DFT results

GFN1-xTB (tight binding) gives Si6C5Ge in Cm a DOS near E_F (about ±0.4 eV) of 0.090 states/eV per atom.
MACE-MPA-0 (machine-learned potential) predicts that AlGaSiO5 in Pc, #7 has a ΔH_f of -2.73 eV per atom.